Crystal  Space group  Case  Functional  Remark  Result
PdNiSi2  Pmn21  (010) surface, 10.7 Å film  PBEsol  -  mean distance to the nearest neighbour 2.329 Å; distance between the film's outermost nuclei 9.506 Å; shortest distance between two atoms 2.248 Å
Pt-Ag-Zn compound Pt₂AgZn  P4/mmm, #123  (110) surface plane, 8.1 Å film  PBE  -  mean distance to the nearest neighbour 2.664 Å; distance between the film's outermost nuclei 6.260 Å; shortest distance between two atoms 2.571 Å
CsVBr₃ (cesium vanadium bromide)  P6₃/mmc, #194  (112̄0) surface plane, 14.9 Å film  PBEsol  not the ground state  mean distance to the nearest neighbour 2.785 Å; distance between the film's outermost nuclei 14.55 Å; shortest distance between two atoms 2.553 Å
Cs3RbBr2I2  R-3m  (10-10) surface, 4.5 Å film  PBEsol  -  mean distance to the nearest neighbour 3.383 Å; distance between the film's outermost nuclei 5.262 Å; shortest distance between two atoms 3.200 Å
TiMoC (titanium molybdenum carbide)  P3m1, #156  (112̄0) surface plane, 7.5 Å film  PBE  -  mean distance to the nearest neighbour 2.057 Å; distance between the film's outermost nuclei 5.979 Å; shortest distance between two atoms 1.991 Å
NaCuO₂ (sodium copper oxide)  C2/m, #12  (010) surface plane, 5.5 Å film  PBE  -  mean distance to the nearest neighbour 1.932 Å; distance between the film's outermost nuclei 4.255 Å; shortest distance between two atoms 1.780 Å
CoNiB₂ (cobalt nickel boride)  Amm2, #38  (010) surface plane, 7.2 Å film  PBEsol  -  mean distance to the nearest neighbour 1.916 Å; distance between the film's outermost nuclei 5.682 Å; shortest distance between two atoms 1.751 Å
NbAs2  C2/m  (100) surface, 8.1 Å film  PBEsol  -  mean distance to the nearest neighbour 2.612 Å; distance between the film's outermost nuclei 6.349 Å; shortest distance between two atoms 2.565 Å
Sr₂CuO₂I₂  I4/mmm, #139  two-dimensional crystal, 2 layers  PBE+D3(BJ)  -  mean distance to the nearest neighbour 2.565 Å; height between the outermost atoms 16.62 Å; mean spacing of the layers 9.798 Å
Ta-W compound TaW₆  C2/m, #12  (001) surface plane, 14.0 Å film  PBEsol  -  mean distance to the nearest neighbour 2.673 Å; distance between the film's outermost nuclei 12.65 Å; shortest distance between two atoms 2.589 Å
HfTaNbC₃ (hafnium tantalum niobium carbide)  I4mm, #107  (110) surface plane, 4.5 Å film  PBE  -  mean distance to the nearest neighbour 2.184 Å; distance between the film's outermost nuclei 2.338 Å; shortest distance between two atoms 2.140 Å
GeSb₂Se₄  R3m, #160  two-dimensional crystal, 2 layers  rev-vdW-DF2  -  mean distance to the nearest neighbour 2.788 Å; height between the outermost atoms 23.56 Å; mean spacing of the layers 13.10 Å